Calculated properties

r²SCAN run on post-titanite CaGe2O5(201) surface, outermost layer O, subsurface O and CaGe2O2 finished: calculated Eg(surface) = 3.23 eV
HSE06 run on CuScS2 [P3m1], v_S, Wyckoff 1c, x = 2/3, y = 1/3, z = 0.14 (remark: further charges may be stable) finished: (+2/0) level relative to the valence band maximum = 0.65 eV, (+2/0) level's depth below the conduction band minimum = 1.24 eV